Computed values

r²SCAN+rVV10 gives perovskite SrTiO3 with 2 interstitial H and 1 Sr vacancy in 8 formula units (lowest arrangement found, stress-free, space group Pm, pseudocubic axes a ≤ b ≤ c) (remark: not checked against measurements) a lattice constant a of 3.877 Å, a lattice constant b of 3.911 Å, a lattice constant c of 3.918 Å, a volume per formula unit of 59.40 Å³, a mean bond angle at the anions that join octahedra of 166.1 degrees and a largest deviation of a cell angle from 90° of 0.1 degrees. LDA gives polar orthorhombic (Pca21) Hf0.5Zr0.5O2 with Mg on 3.12% of the cation sites and compensating vacancies on 1.56% of the O sites ((111) film at -3% biaxial strain, one quasi-random Zr16Hf15MgO63 cell) (remark: not checked against measurements) a lattice constant a of 5.121 Å, a lattice constant b of 4.957 Å and a lattice constant c of 4.981 Å. r2SCAN predicts that wurtzite AlN with Mg on 8.33% of the cation sites and Hf on 8.33% of the cation sites ((0001) film at +2% biaxial strain, one quasi-random Al40Mg4Hf4N48 cell) (remark: not checked against measurements) has a lattice constant a of 3.238 Å and a lattice constant c of 4.927 Å. r²SCAN+rVV10 predicts that perovskite SrTiO3 with 4 Ca for Sr in 8 formula units (one quasi-random cell, (001) film at -3% biaxial strain, space group P42mc, pseudocubic axes a ≤ b) (remark: not checked against measurements; for one orientation of the dopants) has a lattice constant a of 3.752 Å, a lattice constant b of 3.752 Å, a lattice constant c of 4.091 Å and a volume per formula unit of 57.58 Å³. PBEsol predicts that rutile-phase TiO2 with 6 substitutional Ge on the Ti sublattice per 8-formula-unit supercell (single Imm2 quasirandom structure, fully optimized at zero pressure, rutile prototype axes, a ≤ b) (remark: not checked against measurements) has a lattice constant a of 4.467 Å, a lattice constant b of 4.467 Å, a lattice constant c of 2.908 Å and a volume per formula unit of 29.01 Å³. r²SCAN+rVV10 predicts that wurtzite Al0.250Ga0.750N, 180° domain wall, (21-30) wall plane (stepped IDB* (a kink each 2½ cells), propagating through movement of those kinks, one randomly drawn configuration (216 sites)) has a lattice constant a (of a single domain) of 3.157 Å and a lattice constant c (of a single domain) of 5.130 Å. PBEsol predicts that polar o-phase (Pca21) Hf0.5Zr0.5O2 containing uncompensated O vacancies at a site concentration of 4.69% (σ = 0, single SQS configuration, Hf16Zr16O61) (remark: not checked against measurements) has a lattice constant a of 5.238 Å, a lattice constant b of 5.036 Å and a lattice constant c of 5.025 Å. PBEsol predicts that calcium-doped wurtzite ZnO (50% of cation sites) (σ = 0, single SQS configuration, Zn24Ca24O48) (remark: not checked against measurements) has a lattice constant a of 3.594 Å and a lattice constant c of 4.980 Å.